| Formula | Space group | System | Functional | Work function Φ [eV] |
|---|---|---|---|---|
| intermetallic NbNi<sub>3</sub> | Pmmn | (001) surface, 13.5 Å film | DFT (PBEsol) | 4.3 |
| Pt2Pd4In | C2/m | (100) surface, 8.6 Å film | r2SCAN+SOC | 4.8 |